Calculated properties

1. ordered RuGe₀.₂₅Si₀.₇₅ [R3, rhombohedral]: DFT-LDA formation energy -0.6 eV per atom
2. ferroelectric LiTaO₃, (112̄0)-plane biaxial strain: -1.2%: DFT (PBEsol) energy relative to the unstrained cell 3.199 meV/atom, mean in-plane stress, positive in tension -3.781 GPa